DFT results

RPBE gives InAuSb2 (P3m1) a density of states within about 0.2 eV of the Fermi energy of 0.519 states/eV per atom and an average v_F of 6.533 10⁵ m/s.
LDA+U gives TaVSe5 (Pm) a density of states within about 0.2 eV of the Fermi energy of 0.551 states/eV per atom.